crystal & space group & functional & result & measured \\
\hline
MnO2 & Fd-3m & DFT-HSE06 & calculated band gap 3.12 eV & MnO2 (β): band gap = 0.26 eV (thermal gap from intrinsic conduction, intrinsic conductivity vs temperature) \\
Ni$_7$ZnP$_2$ & #139 & DFT-r2SCAN & mean Bader charge (Ni) 0.06 e; mean Bader charge (Zn) 0.31 e; mean Bader charge (P) -0.35 e & - \\
YAuGa$_6$ & #123 & DFT-r2SCAN & interband ε2 (3 eV) 21; interband ε2 (5 eV) 5.4 & - \\
C16H4F10N4 & P-1 & r2SCAN+rVV10 & electrons per atom (filled shells, F 2p) 5.2; band centre from the valence band top (filled shells, F 2p) -5.60 eV & - \\
Sc$_6$In$_2$BO & #225 & DFT-r2SCAN & interband ε2 (0.5 eV) 0.00; interband ε2 (0.75 eV) 0.90; interband ε2 (1 eV) 22; interband ε2 (1.25 eV) 25; interband ε2 (1.5 eV) 23; interband ε2 (2 eV) 17 & - \\
Pt6CuZn10 & P-31m & DFT-r2SCAN & calculated band gap 0.00 eV & - \\
Ca$_6$As$_2$ON & #123 & DFT-r2SCAN & field gradient Vzz (As) -0.30 ×10²¹ V/m²; field gradient's asymmetry (As) 0.00; quadrupole coupling size (As) 2.24 MHz; highest NQR line (As) 1.12 MHz; field gradient Vzz (O) -0.01 ×10²¹ V/m²; field gradient Vzz (N) -0.18 ×10²¹ V/m² & - \\
Sb4O5F2 & P21/c & r2SCAN+rVV10 & bulk modulus 24 GPa & - \\
K$_3$TaTe$_2$S$_2$ & #42 & r2SCAN+rVV10 & distance to the next valence band 0.32 eV & - \\
C6H14ClNO6 & P21 & r2SCAN+rVV10 & formation energy -0.37 eV/atom & - \\
Fe2Ir9Zn & P4/mmm & DFT-r2SCAN & nearest neighbours (Fe–Ir) 2.65 Å; nearest neighbours (Ir–Ir) 2.68 Å; nearest neighbours (Ir–Zn) 2.70 Å & - \\
C12H12Cu2O4S4 & P21/c & r2SCAN+rVV10 & mean Bader charge (Cu) 0.68 e; mean Bader charge (H) 0.08 e; mean Bader charge (C) 0.21 e; mean Bader charge (O) -1.26 e; mean Bader charge (S) 0.04 e & - \\